First-principles data

Fe6CoNi (R-3m) | r²SCAN | per-atom electron population of the occupied Fe(3d) states: 6.8 | Fe 3d-band center vs. E_F (occupied states): -2.69 eV | per-atom electron population of the occupied Co(3d) states: 7.8 | Co 3d-band center vs. E_F (occupied states): -2.71 eV | per-atom electron population of the occupied Ni(3d) states: 8.7 | Ni 3d-band center vs. E_F (occupied states): -3.11 eV
Ba3Pt3Zn8 (Immm) | r²SCAN | per-atom electron population of the occupied Ba(5p) states: 6.0 | Ba 5p-band center vs. E_F (occupied states): -13.86 eV | per-atom electron population of the occupied Pt(5d) states: 9.4 | Pt 5d-band center vs. E_F (occupied states): -2.98 eV | per-atom electron population of the occupied Zn(3d) states: 10 | Zn 3d-band center vs. E_F (occupied states): -7.44 eV
Ti2NiPdCu2Ga2 (P-4m2) | r²SCAN | per-atom electron population of the occupied Ti(3d) states: 2.9 | Ti 3d-band center vs. E_F (occupied states): -2.17 eV | per-atom electron population of the occupied Ni(3d) states: 8.8 | Ni 3d-band center vs. E_F (occupied states): -2.19 eV | per-atom electron population of the occupied Pd(4d) states: 9.2 | Pd 4d-band center vs. E_F (occupied states): -3.99 eV
Sc2Ni3Ge (R-3m) | r²SCAN | per-atom electron population of the occupied Sc(3d) states: 1.9 | Sc 3d-band center vs. E_F (occupied states): -2.21 eV | per-atom electron population of the occupied Ni(3d) states: 8.8 | Ni 3d-band center vs. E_F (occupied states): -2.21 eV | per-atom electron population of the occupied Ge(4s) states: 1.4 | Ge 4s-band center vs. E_F (occupied states): -9.74 eV
Sc2NiB6 (Pbam, orthorhombic) | r²SCAN | per-atom electron population of the occupied Sc(3d) states: 1.8 | Sc 3d-band center vs. E_F (occupied states): -3.32 eV | per-atom electron population of the occupied Ni(3d) states: 8.6 | Ni 3d-band center vs. E_F (occupied states): -2.94 eV | per-atom electron population of the occupied B(2p) states: 2.6 | B 2p-band center vs. E_F (occupied states): -4.59 eV
C11H13NO3S (P-1, triclinic) | r2SCAN+rVV10 | per-atom electron population of the occupied C(2p) states: 2.9 | occupied C 2p band centre relative to the VBM: -4.06 eV | per-atom electron population of the occupied H(1s) states: 0.7 | occupied H 1s band centre relative to the VBM: -4.32 eV | per-atom electron population of the occupied O(2p) states: 4.7 | occupied O 2p band centre relative to the VBM: -2.91 eV
Si64F (P-43m) | r²SCAN | per-atom electron population of the occupied Si(3p) states: 2.8 | Si 3p-band center vs. E_F (occupied states): -3.37 eV | per-atom electron population of the occupied F(2p) states: 5.6 | F 2p-band center vs. E_F (occupied states): -4.61 eV
Mn5Si3 (Cmmm) | r²SCAN | per-atom electron population of the occupied Mn(3d) states: 5.9 | Mn 3d-band center vs. E_F (occupied states): -2.57 eV | per-atom electron population of the occupied Si(3p) states: 3.1 | Si 3p-band center vs. E_F (occupied states): -4.66 eV